{"formula": "F/α-cristobalite SiO2(101) at a coverage of 4.9 nm⁻²", "case": "etch step (*O)3SiF + HF(g) + HF(g) → (*O)2SiF2 + *OH + HF(g) (HF breaking the Si-O back bond, with a second HF as the proton's relay), 1.63 nm² cell", "xc": "HSE06-D3(BJ)//r2SCAN+rVV10 with a ωB97M-V cluster correction", "remark": "not checked against measurements", "co-adsorption energy of both molecules before reaction (negative if bound) [eV]": -0.58, "reaction energy (from the separated reactants to the separated products) [eV]": 0.14, "reaction energy (from the separated reactants to the adsorbed products, before desorption) [eV]": -0.17}
{"formula": "cleavage of hydrogen from surface-bound CH3CHCH2, with CH3CHCH and H both staying adsorbed, on CoSi2(111) terminated by silicon", "xc": "harmonic transition-state theory on rev-vdW-DF2", "remark": "this method missed its lab check on barriers; the saddle has no imaginary mode on a rigid slab", "log10 of the forward rate constant in s⁻¹ (200 °C)": 6.2, "log10 of the forward rate constant in s⁻¹ (300 °C)": 7.3, "log10 of the forward rate constant in s⁻¹ (400 °C)": 8.0, "log10 of the backward rate constant in s⁻¹ (300 °C, per site at unit coverages)": 3.5, "log10 of the reaction probability per collision from the gas (300 °C)": -5.1}